Within PBE, Ruddlesden-Popper Fe₂O₆Sr₃ (+2.4% biaxial strain in the (110) plane, other dimensions held) is found to have a largest on-site spin moment of 3.521 Bohr magnetons, a strain energy of 11.57 meV per atom and a half-trace of the in-plane stress tensor (compression negative) of 5.503 GPa.